DFT results

HSE06 predicts that BaSr3CaO5 (Cm, #8) has a volume of 17.3 Å³/atom.

r2SCAN predicts that Be2PN3 (Cmc21, #36) has a volume of 7.8 Å³/atom.

PBEsol gives RuNiCuAl3 (P4mm) a volume of 12.6 Å³/atom.

PBEsol predicts that SrAgGaN (P4/nmm) has a volume of 18.5 Å³/atom.